film of I-42d AgInS2(101) on I-42d MgSiAs2(101), lattice match 2
functional: r2SCAN+rVV10
remark: this method missed its lab check
valence band lineup (film measured from the substrate): 0.27 eV
conduction band lineup (film measured from the substrate): -0.39 eV

film of Pmn21 Cu2HgSiS4(010) on Fm-3m PbS(111)
functional: r2SCAN+rVV10 with HSE06 band edges
valence band lineup (film measured from the substrate): -1.58 eV